1. orthorhombic AgZn2AlS2O2 [Fmm2]: r2SCAN+D4 me* 0.24 m_e
2. rhombohedral RbNaLiSb [R3m]: r²SCAN me* 0.17 m_e
3. CsLiAuBi [Ama2]: GAM (remark: doubtful: the gap is so narrow that the bands may be inverted) me* 0.32 m_e
4. GaGeP [P3m1]: r²SCAN (remark: doubtful) me* 0.17 m_e